{"formula": "HfO2", "case": "(100)-cut slab, thickness: approx. 7 Å", "xc": "optB88-vdW", "ionization potential [eV]": 6.05}
{"formula": "A-type La2O3", "case": "(0001) facet, film thickness 18.5 Å", "xc": "DFT-PBE", "ionization potential [eV]": 5.53}
{"formula": "TeSeO6", "sg": "C2", "case": "2D sheet, 1 layer thick", "xc": "r²SCAN+D3(BJ)", "ionization potential [eV]": 9.60}
{"formula": "ordered InSe0.5S0.5", "sg": "R3m", "case": "2D sheet, 2L", "xc": "RPBE+D3", "remark": "doubtful", "ionization potential [eV]": 5.84}
{"formula": "MoS2", "case": "sheet", "xc": "PBE0@PBE", "ionization potential [eV]": 6.43}
{"formula": "ordered Sn0.5Ge0.5S2", "sg": "P2/m", "case": "2D sheet, 2L", "xc": "PBE+D3(BJ)", "ionization potential [eV]": 6.46}
{"formula": "4H-SnS2", "case": "2D sheet, 4L", "xc": "PBEsol+D3(BJ)", "remark": "doubtful", "ionization potential [eV]": 6.60, "measured": "SnS2 (P-3m1): ionisation energy = 6.44 eV (single crystal, 300 K, slight surface contamination, possible band bending, XPS)"}
{"formula": "ordered Sn0.25Ge0.75", "sg": "R3m", "case": "(11-20) facet, hydrogen-terminated film, 6.4 Å thick", "xc": "DFT-PBE", "ionization potential [eV]": 4.66}